monoclinic HfO2 [P21/c], Mg on Hf's site next to interstitial Cu, charge -3, atom: Mg with 7 O at 2.08 to 2.55 Å and 1 Cu at 2.53 Å, part of the defect / DFT (r2SCAN) / QTAIM atomic charge of Mg in the ground state 1.70 e